DFT results

Crystal  Space group  Theory  Seebeck coefficient at zero doping and T = 600 K [uV/K]  Seebeck coefficient at zero doping and T = 900 K [uV/K]
palladium dioxide  Pnnm  HSE06+SOC  -440  -410